{"formula": "ZrSn₂S₆", "case": "isolated sheet", "xc": "SCAN", "valence band maximum below the vacuum level [eV]": 7.02}
{"formula": "WMoS2Te2", "sg": "Cm", "xc": "LDA", "me* [m_0]": 0.55}